Calculated properties

| Formula | Symmetry | Case | Theory | Result |
|---|---|---|---|---|
| Ca2Cu4AlGe3 | P-4m2 | - | r2SCAN | DOS within ~0.4 eV of EF 0.369 states/eV per atom |
| Mn₄WNb | F4̄3m | point defect Zr(W), substituted fraction x = 1/4 | r2SCAN | DOS within ~0.4 eV of EF 0.921 states/eV per atom; spin polarisation of the electronic states near the Fermi level 38.02 %; maximum atom-resolved spin moment 1.934 μB |
| AlCuAg₂Se₄ | I4̄ | point defect Co(Cu), substituted fraction x = 1/4 | EV93 | DOS within ~0.4 eV of EF 0.594 states/eV per atom; spin polarisation of the electronic states near the Fermi level 6.15 %; maximum atom-resolved spin moment 1.827 μB |
| Au₃NiAs₈ | R3̄ | point defect v(As) (q = 0) (next to 1 As, 2 Au and 1 Ni), 24-atom supercell | HSE06 | DOS within ~0.4 eV of EF 0.353 states/eV per atom |
| InZn₂Sc₃ | P4/mmm | - | LDA | DOS within ~0.4 eV of EF 0.783 states/eV per atom |
| AuV₈Ta₃ | P3m1 | point defect Va(Ta) (q = 0) (next to 4 Ta and 12 V), 36-atom supercell | PBEsol | DOS within ~0.4 eV of EF 1.154 states/eV per atom |
| ZrTiIr | C2/m | Y substituting for Zr, 1 in 12 | r2SCAN | DOS within ~0.4 eV of EF 0.723 states/eV per atom |
| La₂CaTe₃ | P3̄m1 | point defect La(Ca) (q = 0), 24-atom supercell | r2SCAN | DOS within ~0.4 eV of EF 0.553 states/eV per atom |
| Fe2RhPd | P4/mmm | In substituting for Pd, 1 in 8 | HSE12 | DOS within ~0.4 eV of EF 0.301 states/eV per atom; total spin magnetic moment of the cell 0.001 μB; maximum atom-resolved spin moment 3.592 μB |
| Cr₄GeC₂As | P6̄m2 | point defect P(C), substituted fraction x = 1/8 | r2SCAN | DOS within ~0.4 eV of EF 0.541 states/eV per atom; spin polarisation of the electronic states near the Fermi level 27.11 %; maximum atom-resolved spin moment 2.487 μB |
| Fe₁₀PtMn | P1 | - | LDA | DOS within ~0.4 eV of EF 1.386 states/eV per atom; maximum atom-resolved spin moment 0.000 μB |
| W₃NbSe₄Te₄ | Pm | - | rVV10 | DOS within ~0.4 eV of EF 0.412 states/eV per atom |
| Sn₄SeS₃Te₄ | Cm | - | vdW-DF3-opt2 | DOS within ~0.4 eV of EF 0.297 states/eV per atom |
| In₃Au₂ | P3̄m1 | point defect Ag(Au), 25% Ag-doped | r2SCAN | DOS within ~0.4 eV of EF 0.345 states/eV per atom |
| Pt11In5 | P2/m | neutral Pt-on-In antisite (next to 12 Pt), 32-atom cell | PBEsol | DOS within ~0.4 eV of EF 0.608 states/eV per atom |
| Zr3S | Cmcm | P substituting for S, 1 in 6 | MS-PBEl | DOS within ~0.4 eV of EF 0.697 states/eV per atom |